Calculations on Ti4Nb3Al9 (space group P4/mmm) with r²SCAN yield a 3d orbital population per Ti atom (occupied states) of 3.0, an E<sub>F</sub>-referenced center of mass of the occupied Ti 3d partial DOS of -1.63 eV, a 4d orbital population per Nb atom (occupied states) of 4.5, an E<sub>F</sub>-referenced center of mass of the occupied Nb 4d partial DOS of -2.07 eV, a 3p orbital population per Al atom (occupied states) of 2.2 and an E<sub>F</sub>-referenced center of mass of the occupied Al 3p partial DOS of -3.41 eV.

Calculations on rhombohedral Sc<sub>8</sub>Si<sub>3</sub>Te<sub>4</sub>S (space group R-3m) with r²SCAN yield a 3d orbital population per Sc atom (occupied states) of 1.8, an E<sub>F</sub>-referenced center of mass of the occupied Sc 3d partial DOS of -2.60 eV, a 3p orbital population per Si atom (occupied states) of 3.4, an E<sub>F</sub>-referenced center of mass of the occupied Si 3p partial DOS of -2.06 eV, a 5s orbital population per Te atom (occupied states) of 1.7 and an E<sub>F</sub>-referenced center of mass of the occupied Te 5s partial DOS of -12.22 eV.

Calculations on Sr3Ce2PaN6 (space group C2/m) with r²SCAN yield a 5d orbital population per Ce atom (occupied states) of 1.6, an E<sub>F</sub>-referenced center of mass of the occupied Ce 5d partial DOS of -3.01 eV, a 4f orbital population per Ce atom (occupied states) of 1.0, an E<sub>F</sub>-referenced center of mass of the occupied Ce 4f partial DOS of -1.20 eV, a 6d orbital population per Pa atom (occupied states) of 1.9 and an E<sub>F</sub>-referenced center of mass of the occupied Pa 6d partial DOS of -3.34 eV.

Calculations on TiRh3Ge2 (space group P63/mmc) with r²SCAN yield a 3d orbital population per Ti atom (occupied states) of 2.7, an E<sub>F</sub>-referenced center of mass of the occupied Ti 3d partial DOS of -2.28 eV, a 4d orbital population per Rh atom (occupied states) of 8.3, an E<sub>F</sub>-referenced center of mass of the occupied Rh 4d partial DOS of -3.21 eV, a 4s orbital population per Ge atom (occupied states) of 1.4 and an E<sub>F</sub>-referenced center of mass of the occupied Ge 4s partial DOS of -9.81 eV.

With r²SCAN, we obtain for tetragonal Sr<sub>2</sub>Mg<sub>4</sub>Zn<sub>3</sub>Ga (space group P-4m2) a 3d orbital population per Zn atom (occupied states) of 10, an E<sub>F</sub>-referenced center of mass of the occupied Zn 3d partial DOS of -7.35 eV, a 4s orbital population per Ga atom (occupied states) of 1.7, an E<sub>F</sub>-referenced center of mass of the occupied Ga 4s partial DOS of -5.99 eV, a 4p orbital population per Ga atom (occupied states) of 3.6 and an E<sub>F</sub>-referenced center of mass of the occupied Ga 4p partial DOS of -1.81 eV.

With r²SCAN, we obtain for monoclinic Mg<sub>6</sub>AuIn<sub>3</sub> (space group P2<sub>1</sub>/m) a 5d orbital population per Au atom (occupied states) of 9.8, an E<sub>F</sub>-referenced center of mass of the occupied Au 5d partial DOS of -5.23 eV, a 5s orbital population per In atom (occupied states) of 1.5, an E<sub>F</sub>-referenced center of mass of the occupied In 5s partial DOS of -5.43 eV, a 5p orbital population per In atom (occupied states) of 2.9 and an E<sub>F</sub>-referenced center of mass of the occupied In 5p partial DOS of -2.91 eV.

Calculations on monoclinic C<sub>12</sub>H<sub>8</sub>Cl<sub>2</sub>MnN<sub>4</sub> (space group P2<sub>1</sub>/c) with r²SCAN+rVV10 yield a 1s orbital population per H atom (occupied states) of 0.6, an occupied H 1s band center relative to the valence band maximum of -6.71 eV, a 3p orbital population per Cl atom (occupied states) of 5.7 and an occupied Cl 3p band center relative to the valence band maximum of -2.86 eV.

Calculations on C7H8AuBrN2 (space group P-1) with r²SCAN+rVV10 yield a 2p orbital population per C atom (occupied states) of 2.8, an occupied C 2p band center relative to the valence band maximum of -4.90 eV, a 4p orbital population per Br atom (occupied states) of 5.6 and an occupied Br 4p band center relative to the valence band maximum of -1.37 eV.

With r²SCAN+rVV10, we obtain for monoclinic C<sub>3</sub>H<sub>3</sub>CuN<sub>2</sub> (space group P2<sub>1</sub>/c) a 3d orbital population per Cu atom (occupied states) of 9.6, an occupied Cu 3d band center relative to the valence band maximum of -1.45 eV, a 2p orbital population per C atom (occupied states) of 2.7, an occupied C 2p band center relative to the valence band maximum of -5.87 eV, a 2p orbital population per N atom (occupied states) of 3.7 and an occupied N 2p band center relative to the valence band maximum of -5.13 eV.

Calculations on orthorhombic Ag<sub>2</sub>Au<sub>6</sub>Ga (space group Immm) with r²SCAN yield a 4p orbital population per Ga atom (occupied states) of 2.4 and an E<sub>F</sub>-referenced center of mass of the occupied Ga 4p partial DOS of -4.43 eV.

With r²SCAN, we obtain for trigonal KSc(SO<sub>4</sub>)<sub>2</sub> (space group P-3m1) a 3p orbital population per K atom (occupied states) of 6.0, an occupied K 3p band center relative to the valence band maximum of -10.78 eV, a 3d orbital population per Sc atom (occupied states) of 1.2, an occupied Sc 3d band center relative to the valence band maximum of -4.16 eV, a 3p orbital population per S atom (occupied states) of 1.2 and an occupied S 3p band center relative to the valence band maximum of -6.08 eV.

Calculations on tetragonal Ti<sub>2</sub>Ni<sub>2</sub>CuAl<sub>5</sub> (space group P4/mbm) with r²SCAN yield a 3p orbital population per Al atom (occupied states) of 2.5 and an E<sub>F</sub>-referenced center of mass of the occupied Al 3p partial DOS of -3.79 eV.

Calculations on tetragonal NaBa<sub>4</sub>Ga<sub>2</sub>B<sub>8</sub>O<sub>18</sub>Br<sub>3</sub> (space group P4<sub>2</sub>nm) with r²SCAN yield a 2p orbital population per B atom (occupied states) of 1.1, an occupied B 2p band center relative to the valence band maximum of -6.10 eV, a 2p orbital population per O atom (occupied states) of 5.0, an occupied O 2p band center relative to the valence band maximum of -3.99 eV, a 4p orbital population per Br atom (occupied states) of 5.7 and an occupied Br 4p band center relative to the valence band maximum of -1.87 eV.

Calculations on Y2CoAlO6 (space group P21/c) with r²SCAN+U yield a 2p orbital population per O atom (occupied states) of 5.0 and an occupied O 2p band center relative to the valence band maximum of -2.62 eV.

With r²SCAN, we obtain for huntite-type HoAl<sub>3</sub>(BO<sub>3</sub>)<sub>4</sub> a 2p orbital population per O atom (occupied states) of 5.0 and an occupied O 2p band center relative to the valence band maximum of -2.97 eV.

With r²SCAN, we obtain for orthorhombic CuInHfSe<sub>4</sub> (space group Imma) a 4p orbital population per Se atom (occupied states) of 4.6 and an occupied Se 4p band center relative to the valence band maximum of -3.04 eV.

With r²SCAN, we obtain for monoclinic BaAlF<sub>5</sub> (space group C2/c) a 5p orbital population per Ba atom (occupied states) of 5.9, an occupied Ba 5p band center relative to the valence band maximum of -8.70 eV, a 3p orbital population per Al atom (occupied states) of 0.5, an occupied Al 3p band center relative to the valence band maximum of -3.22 eV, a 2p orbital population per F atom (occupied states) of 5.7 and an occupied F 2p band center relative to the valence band maximum of -1.72 eV.

Calculations on 6H-CsNiF<sub>3</sub> (space group P6<sub>3</sub>/mmc) with r²SCAN+U yield a 5p orbital population per Cs atom (occupied states) of 5.9, an occupied Cs 5p band center relative to the valence band maximum of -4.69 eV, a 3d orbital population per Ni atom (occupied states) of 8.1, an occupied Ni 3d band center relative to the valence band maximum of -1.74 eV, a 2p orbital population per F atom (occupied states) of 5.8 and an occupied F 2p band center relative to the valence band maximum of -2.15 eV.

Calculations on monoclinic LaSnBr<sub>5</sub> (space group P2<sub>1</sub>/m) with r²SCAN+rVV10 yield a 4p orbital population per Br atom (occupied states) of 5.3 and an occupied Br 4p band center relative to the valence band maximum of -1.83 eV.

With r²SCAN, we obtain for monoclinic LaHfAuAs<sub>3</sub> (space group P2<sub>1</sub>/m) a 4s orbital population per As atom (occupied states) of 1.6, an E<sub>F</sub>-referenced center of mass of the occupied As 4s partial DOS of -10.57 eV, a 4p orbital population per As atom (occupied states) of 3.7 and an E<sub>F</sub>-referenced center of mass of the occupied As 4p partial DOS of -2.39 eV.

With r²SCAN, we obtain for orthorhombic Y<sub>3</sub>Ir<sub>8</sub>B<sub>6</sub> (space group Fmmm) a 4d orbital population per Y atom (occupied states) of 2.0, an E<sub>F</sub>-referenced center of mass of the occupied Y 4d partial DOS of -3.44 eV, a 5d orbital population per Ir atom (occupied states) of 7.8, an E<sub>F</sub>-referenced center of mass of the occupied Ir 5d partial DOS of -4.20 eV, a 2p orbital population per B atom (occupied states) of 2.5 and an E<sub>F</sub>-referenced center of mass of the occupied B 2p partial DOS of -5.28 eV.

Calculations on tetragonal Cs<sub>2</sub>Rb<sub>5</sub>O<sub>2</sub>Br<sub>3</sub> (space group I4/mmm) with r²SCAN+rVV10 yield a 5p orbital population per Cs atom (occupied states) of 5.9, an occupied Cs 5p band center relative to the valence band maximum of -9.42 eV, a 4p orbital population per Rb atom (occupied states) of 6.0, an occupied Rb 4p band center relative to the valence band maximum of -11.61 eV, a 2p orbital population per O atom (occupied states) of 5.5 and an occupied O 2p band center relative to the valence band maximum of -0.53 eV.

With r²SCAN, we obtain for V5Sn (space group Cmmm) a 3d orbital population per V atom (occupied states) of 4.0, an E<sub>F</sub>-referenced center of mass of the occupied V 3d partial DOS of -1.61 eV, a 5s orbital population per Sn atom (occupied states) of 1.3, an E<sub>F</sub>-referenced center of mass of the occupied Sn 5s partial DOS of -8.68 eV, a 5p orbital population per Sn atom (occupied states) of 3.2 and an E<sub>F</sub>-referenced center of mass of the occupied Sn 5p partial DOS of -3.73 eV.

With r²SCAN, we obtain for hexagonal GdCuO<sub>2</sub> (space group P6<sub>3</sub>/mmc) a 5d orbital population per Gd atom (occupied states) of 1.2, an occupied Gd 5d band center relative to the valence band maximum of -3.60 eV, a 4f orbital population per Gd atom (occupied states) of 7.1, an occupied Gd 4f band center relative to the valence band maximum of -3.29 eV, a 3d orbital population per Cu atom (occupied states) of 9.6 and an occupied Cu 3d band center relative to the valence band maximum of -0.98 eV.

Calculations on EuCu (space group Pm-3m) with r²SCAN yield a 5d orbital population per Eu atom (occupied states) of 1.8, an E<sub>F</sub>-referenced center of mass of the occupied Eu 5d partial DOS of -2.10 eV, a 4f orbital population per Eu atom (occupied states) of 6.8, an E<sub>F</sub>-referenced center of mass of the occupied Eu 4f partial DOS of -0.47 eV, a 3d orbital population per Cu atom (occupied states) of 9.7 and an E<sub>F</sub>-referenced center of mass of the occupied Cu 3d partial DOS of -2.94 eV.

Calculations on cubic LuRhZn<sub>4</sub> (space group F-43m) with r²SCAN yield a 5d orbital population per Lu atom (occupied states) of 2.9, an occupied Lu 5d band center relative to the valence band maximum of -3.15 eV, a 4f orbital population per Lu atom (occupied states) of 14, an occupied Lu 4f band center relative to the valence band maximum of -5.08 eV, a 4d orbital population per Rh atom (occupied states) of 8.6 and an occupied Rh 4d band center relative to the valence band maximum of -2.52 eV.

With r²SCAN, we obtain for tetragonal Ba<sub>3</sub>Sn<sub>4</sub>Bi (space group I4/mcm) a 5p orbital population per Ba atom (occupied states) of 6.0, an E<sub>F</sub>-referenced center of mass of the occupied Ba 5p partial DOS of -13.64 eV, a 5s orbital population per Sn atom (occupied states) of 1.6, an E<sub>F</sub>-referenced center of mass of the occupied Sn 5s partial DOS of -6.87 eV, a 5p orbital population per Sn atom (occupied states) of 3.0 and a 6s orbital population per Bi atom (occupied states) of 1.8.

With r²SCAN, we obtain for cubic La<sub>2</sub>Y<sub>2</sub>Rh<sub>3</sub> (space group I2<sub>1</sub>3) a 4d orbital population per Rh atom (occupied states) of 8.4 and an E<sub>F</sub>-referenced center of mass of the occupied Rh 4d partial DOS of -2.43 eV.

Calculations on TbYCF2 (space group P3m1) with r²SCAN yield a 5d orbital population per Tb atom (occupied states) of 1.6, an occupied Tb 5d band center relative to the valence band maximum of -2.93 eV, a 4d orbital population per Y atom (occupied states) of 1.5, an occupied Y 4d band center relative to the valence band maximum of -2.89 eV, a 2p orbital population per C atom (occupied states) of 3.5 and an occupied C 2p band center relative to the valence band maximum of -0.66 eV.

With r²SCAN+rVV10, we obtain for triclinic C<sub>17</sub>H<sub>9</sub>ClN<sub>2</sub>O<sub>2</sub> (space group P-1) a 2p orbital population per C atom (occupied states) of 2.7, an occupied C 2p band center relative to the valence band maximum of -4.92 eV, a 1s orbital population per H atom (occupied states) of 0.7, an occupied H 1s band center relative to the valence band maximum of -5.73 eV, a 2p orbital population per O atom (occupied states) of 4.6 and an occupied O 2p band center relative to the valence band maximum of -3.44 eV.

Calculations on orthorhombic ScHf<sub>3</sub> (space group Pmm2) with r²SCAN yield a 3d orbital population per Sc atom (occupied states) of 1.8, an E<sub>F</sub>-referenced center of mass of the occupied Sc 3d partial DOS of -1.21 eV, a 5d orbital population per Hf atom (occupied states) of 3.1 and an E<sub>F</sub>-referenced center of mass of the occupied Hf 5d partial DOS of -1.42 eV.

Calculations on rhombohedral Sc<sub>2</sub>ZrS (space group R3m) with r²SCAN yield a 3d orbital population per Sc atom (occupied states) of 1.9, an E<sub>F</sub>-referenced center of mass of the occupied Sc 3d partial DOS of -2.10 eV, a 4d orbital population per Zr atom (occupied states) of 3.1, an E<sub>F</sub>-referenced center of mass of the occupied Zr 4d partial DOS of -1.11 eV, a 3p orbital population per S atom (occupied states) of 4.7 and an E<sub>F</sub>-referenced center of mass of the occupied S 3p partial DOS of -5.29 eV.